Q: What does MS2 give for a sheet of BiTaSe4 (+0.5% uniaxial strain in its plane, at right angles to a shortest lattice vector)?
A: The work function is 5.62 eV.

Q: What does r2SCAN meta-GGA give for an atomically thin sheet of ordered TiS₀.₅Se₁.₅ (+1.5% uniaxial strain in its plane, at right angles to a shortest lattice vector)?
A: The work function is 5.42 eV.

Task: estimate the DFT-LDA result for an atomically thin sheet of WNbS₃Se (+0.75% uniaxial strain in its plane, at right angles to a shortest lattice vector) (remark: doubtful).
Answer: work function 6.09 eV

Task: estimate the SCAN result for an atomically thin sheet of ReSSe (remark: doubtful).
Answer: work function 4.20 eV

Q: What does r2SCAN meta-GGA give for an atomically thin sheet of HfSeTe (remark: doubtful)?
A: The work function is 4.83 eV.

Q: What does DFT (PBEsol) give for an atomically thin sheet of ordered W₀.₅Mo₀.₅Te₂?
A: The work function is 4.45 eV.

Task: estimate the DFT-LDA result for an atomically thin sheet of bismuth indium selenide BiInSe₃ (remark: doubtful).
Answer: work function 6.03 eV

Q: What does PBEsol+SOC give for an atomically thin sheet of TiReS₂Se₂ (remark: doubtful)?
A: The work function is 5.73 eV.

Q: What does r2SCAN meta-GGA give for an atomically thin sheet of molybdenum telluride MoTe₂ (+1.5% biaxial strain in its plane)?
A: The work function is 4.81 eV.

Q: What does rSCAN give for a sheet of TaInPCl?
A: The work function is 4.36 eV.

Q: What does DFT-LDA give for a sheet of MoSnS4?
A: The work function is 5.90 eV.

Q: What does DFT-LDA give for an atomically thin sheet of tungsten rhenium sulfide WReS₄ (+1% biaxial strain in its plane)?
A: The work function is 4.54 eV.

Task: estimate the DFT-LDA result for a sheet of PbGeS2Se2.
Answer: work function 6.11 eV

Task: estimate the r2SCAN meta-GGA result for an atomically thin sheet of InBiPI (remark: doubtful).
Answer: work function 4.58 eV

Task: estimate the HSE06 hybrid DFT result for an atomically thin sheet of AgGaSeTe (remark: doubtful: this k-mesh is coarse for a metal).
Answer: work function 5.81 eV

Task: estimate the r2SCAN meta-GGA result for an atomically thin sheet of NiSBr (on the lattice of CrSBr).
Answer: work function 5.38 eV